DFT results

VSe (No. 166)
functional: r²SCAN+rVV10
formation enthalpy: -1.02 eV/atom

Zr6N7 (No. 63)
functional: r2SCAN
formation enthalpy: -1.86 eV/atom

Nb2Gd2O7 (No. 227)
functional: r2SCAN
crystallographic density Dx: 7.23 g/cc
decomposition energy ΔEd (compound minus competing phases): 66 meV atom⁻¹
E_coh per atom: 6.96 eV/atom
DOS(EF): 0.03 per eV per atom

La4O5 (No. 166)
functional: r2SCAN
formation enthalpy: -3.34 eV/atom